MgAlGaO$_{4}$ [Imma, No. 74] | r²SCAN+D3(BJ)-ATM | MgAl$_{2}$O$_{4}$–MgGa$_{2}$O$_{4}$ mixing energy (Fd-3m endmembers as reference) 7.531 meV per atom